| Compound | Case | Theory | net μ_spin per cell [μB] | Largest local spin magnetic moment μ_spin [μB] |
|---|---|---|---|---|
| pyrite-type PbO2 | Zn replacing Pb, 12.5% Zn-doped | r2SCAN+rVV10 | 2.074 | 0.262 |